YAg6Al2 (space group P4/mmm) by DFT-r2SCAN -> mean Bader charge (Y) 1.66 e, mean Bader charge (Ag) -0.45 e
trigonal Mg4NiO4(OH)2 (space group P-3m1) by r²SCAN+U+rVV10 -> mean Bader charge (Mg) 1.75 e, mean Bader charge (Ni) 1.27 e, mean Bader charge (O) -1.56 e, mean Bader charge (H) 0.56 e
trigonal Ra3P6O6N8 (space group P-3) by DFT-r2SCAN -> mean Bader charge (Ra) 1.70 e, mean Bader charge (P) 3.69 e, mean Bader charge (O) -1.59 e, mean Bader charge (N) -2.21 e
tetragonal KMoO(PO4)Cl (space group P4/nmm) by r²SCAN+U -> mean Bader charge (K) 0.90 e, mean Bader charge (Mo) 2.65 e, mean Bader charge (P) 3.89 e, mean Bader charge (O) -1.34 e, mean Bader charge (Cl) -0.75 e
Pd3Cu3Ag (space group P63/m) by DFT-r2SCAN -> mean Bader charge (Pd) -0.20 e, mean Bader charge (Cu) 0.20 e, mean Bader charge (Ag) -0.01 e
orthorhombic MgNi6Zn5 intermetallic (space group Immm) by DFT-r2SCAN -> mean Bader charge (Mg) 1.58 e, mean Bader charge (Ni) -0.39 e, mean Bader charge (Zn) 0.15 e
orthorhombic FeAsP (space group Pmn2_1) by DFT-r2SCAN -> mean Bader charge (Fe) 0.33 e, mean Bader charge (As) -0.09 e, mean Bader charge (P) -0.24 e
monoclinic Y2Ta2C3 (yttrium tantalum carbide) (space group C2/m) by DFT-r2SCAN -> mean Bader charge (Y) 1.73 e, mean Bader charge (Ta) 1.35 e, mean Bader charge (C) -2.05 e
monoclinic C14H13NO7 (space group P2_1) by r²SCAN+rVV10 -> mean Bader charge (C) 0.39 e, mean Bader charge (H) 0.09 e, mean Bader charge (O) -0.99 e, mean Bader charge (N) 0.36 e
monoclinic Rb2Cd2O3 (rubidium cadmium oxide) (space group P2_1/c) by DFT-r2SCAN -> mean Bader charge (Rb) 0.81 e, mean Bader charge (Cd) 1.13 e, mean Bader charge (O) -1.29 e
monoclinic Ca2Rh2Bi intermetallic (space group C2/c) by DFT-r2SCAN -> mean Bader charge (Ca) 1.36 e, mean Bader charge (Rh) -1.15 e, mean Bader charge (Bi) -0.42 e
rhombohedral ZnPdF6 (zinc palladium fluoride) (space group R-3) by DFT-r2SCAN -> mean Bader charge (Zn) 1.59 e, mean Bader charge (Pd) 1.93 e, mean Bader charge (F) -0.59 e
tetragonal ScAg4 intermetallic (space group I4/m) by DFT-r2SCAN -> mean Bader charge (Sc) 1.59 e, mean Bader charge (Ag) -0.40 e
tetragonal Pd15AuBi4 intermetallic (space group P4/mmm) by DFT-r2SCAN -> mean Bader charge (Pd) -0.17 e, mean Bader charge (Au) -0.21 e, mean Bader charge (Bi) 0.69 e
monoclinic La6BiSb5 (lanthanum bismuth antimonide) (space group C2/m) by r²SCAN+rVV10 -> mean Bader charge (La) 1.59 e, mean Bader charge (Bi) -1.52 e, mean Bader charge (Sb) -1.61 e
CaY5Pd6 (space group Immm) by DFT-r2SCAN -> mean Bader charge (Ca) 1.33 e, mean Bader charge (Y) 1.65 e, mean Bader charge (Pd) -1.60 e